Simulation summary

gaseous [InBr3]2, name: indium tribromide dimer; ωB97M-V without VV10//ωB97X-D3(BJ) (remark: not checked against measurements); orientationally averaged static electronic polarizability: 29.7 Å³
Co substituting for Ni at the Σ3 (112)[1-10] symmetric tilt grain boundary in CsCl-type NiAl, 1.24 at/nm² of solute; r²SCAN (remark: the solute's site lies off the boundary plane); smallest distance between an cobalt atom and any aluminum atom: 2.44 Å; smallest distance between an cobalt atom and any nickel atom: 2.85 Å; expansion normal to the boundary relative to the clean boundary: 0.00 Å
isolated V atom on substrate-free single-layer h-BN with a 21.8° misorientation tilt boundary of pentagons and heptagons having homonuclear B-B bonds; r2SCAN+rVV10 (remark: this method missed its lab check); binding energy at the global-minimum site with respect to the free atom, positive if bound: 1.27 eV; relative energy of the permeation transition state (reference: isolated atom): 0.96 eV; most favorable site energy measured from bulk vanadium: 3.64 eV; energy at the through-sheet saddle point with respect to bulk vanadium: 5.87 eV; most favourable site energy, adatom on the perfect sheet taken as zero: -0.61 eV; transition-state energy for passing through the sheet, relative to an adatom on the pristine sheet: 1.63 eV
wurtzite-type AlN with indium substituted on 16.7% of the cation sites, fully relaxed, one Al40In8N48 SQS, uniform switching through the layered hexagonal (P6_3/mmc) structure; r2SCAN+rVV10 (remark: not checked against measurements); ΔEsw (switching barrier): 312.3 meV per formula unit; energy of the polarization-reversed state with respect to the starting state, for a fixed dopant arrangement: 0.3 meV per formula unit; Ps along c (ΔP/2): 130.4 μC/cm²
ZnSe (zinc monoselenide), Ag dopant on a Zn site, Δμi = 0 for all elements, relative to the elemental phases; HSE (remark: not checked against measurements); midgap formation energy: 1.81 eV; lowest-formation-energy charge state at midgap: -1 e; formation energy at the VBM for charge state 0: 2.54 eV; formation energy at the VBM for charge state -1: 3.02 eV
dissociation of adsorbed OH into H* and O* on Rh(111) at an O precoverage of 9.9 nm⁻², cell cross-section 1.01 nm^2; harmonic transition-state theory on RPBE//rev-vdW-DF2 (remark: the layer rearranges into a higher form than its reference, and a lower one may exist; the search may have missed a lower arrangement of the layer; the products may have a lower form, or attract); log10 of the reverse rate constant in s⁻¹ at 300 °C, per site at unit coverages: 8.5
gaseous Ge(nBu)Cl3; PBE0-D3(BJ); r(Ge-C) between the central atom and the ligand: 1.929 Å; r(Ge-Cl) between the central atom and the ligand: 2.138 Å; IAO net atomic charge on the central germanium atom: 1.04 e; q(Ge) of the central atom from Bader analysis: 1.84 e
AlN(10-10) fully covered with Al-NH2 and N-H groups (one NH2 per top Al, one H per top N), surface N atom (bonded to H and Al, and to Si of the adsorbate; accepting an H bond from N, donating an H bond to N; 0.1 Å above the adsorbate-free surface's top heavy atom) beside the adsorbed product of the step N-H* + SiMe3(NMe2) → N-SiMe3* + HNMe2, surface coverage 1.08 nm⁻²; HSE06 ΔSCF on r2SCAN+rVV10 geometries (remark: its lab check passed, but had no case like this; the product may have lower forms); N 1s binding energy (referenced to the vacuum level of the adsorbate-free surface, calibrated to one measured line): 401.26 eV; N 1s core-level shift with respect to the substrate line: 0.32 eV